Computed values

Q: What does G0W0 from r2SCAN give for tetragonal NbBa2O4 in I4/mmm?
A: The quasiparticle band narrowing at the Fermi energy (G₀W₀ on top of r²SCAN) is 5 %, the width of the occupied bands in r²SCAN-based single-shot GW is 1.41 eV and the quasiparticle residue Z_F at the Fermi surface in G₀W₀ starting from r2SCAN is 0.584.

Task: estimate the G0W0 from r2SCAN result for TiP-type HfAs.
Answer: quasiparticle band narrowing at the Fermi energy (G₀W₀ on top of r²SCAN) -2 %, width of the occupied bands in r²SCAN-based single-shot GW 7.41 eV and quasiparticle residue Z_F at the Fermi surface in G₀W₀ starting from r2SCAN 0.741

Q: What does G0W0 from r2SCAN give for hexagonal Ta3SnS6 in P6_3/mcm?
A: The quasiparticle band narrowing at the Fermi energy (G₀W₀ on top of r²SCAN) is -5 %, the width of the occupied bands in r²SCAN-based single-shot GW is 7.10 eV and the quasiparticle residue Z_F at the Fermi surface in G₀W₀ starting from r2SCAN is 0.668.

Task: estimate the G0W0 from r2SCAN result for trigonal Bi3BaK2O9 in P-3m1.
Answer: quasiparticle band narrowing at the Fermi energy (G₀W₀ on top of r²SCAN) -21 %, width of the occupied bands in r²SCAN-based single-shot GW 14.39 eV and quasiparticle residue Z_F at the Fermi surface in G₀W₀ starting from r2SCAN 0.676

Q: What does G0W0 from r2SCAN give for hexagonal TaSnS2 in P6_3/mmc?
A: The quasiparticle band narrowing at the Fermi energy (G₀W₀ on top of r²SCAN) is 1 %, the width of the occupied bands in r²SCAN-based single-shot GW is 9.99 eV and the quasiparticle residue Z_F at the Fermi surface in G₀W₀ starting from r2SCAN is 0.715.